Computed values

We ran r2SCAN+rVV10 on a Pca2_1 Hf0.5Zr0.5O2 (010) slab in vacuum (4 cation layers) (polar axis along c, alternating Hf and Zr planes, clean surfaces) (remark: not checked against measurements) and found that its relative polar displacement (film center/bulk, along P_bulk) is 114 %, its abs. IP polar displacement, cations vs. anions, film center is 0.330 Å and its unsigned cation–anion polar displacement along the film normal at mid-thickness is 0.000 Å.